formula & symmetry & case & functional & remark & result \\
\hline
Mg4ScAl3Cr4S16 & P2/m & (001) surface & r2SCAN & may be polar & surface energy 0.87 J/m² \\
Na8Tl7PbNi8F48 & P3 & - & r2SCAN & the magnetic order is undecided & total magnetic moment per atom 0.01 μ_B/atom \\
TlO(OH) & Pmn21, orthorhombic & - & DD-RSH-CAM with spin-orbit coupling & - & computed bandgap energy 1.66 eV \\
Ba2Cr3As2O2 & I4/mmm & - & r2SCAN+rVV10 & - & ρ_calc 5.99 g/cc; formation energy with respect to competing phases 11 meV per atom; atomization energy per atom 4.59 eV per atom \\
PdGeSb & P21/c, monoclinic & - & r2SCAN & - & formation energy per atom -0.28 eV per atom \\
CS2 (201) & Cmce, orthorhombic & - & r2SCAN+rVV10 & - & surface energy 0.11 J/m² \\
Rh2ZnB & Cmcm, orthorhombic & v_Zn[0], at the Zn-rich extreme & r2SCAN & - & E_form 1.96 eV \\
Y2SnSe & I41/amd, tetragonal & - & r2SCAN & another defect is cheaper & ΔE for the lowest-energy site swap of two unlike atoms 7.83 eV \\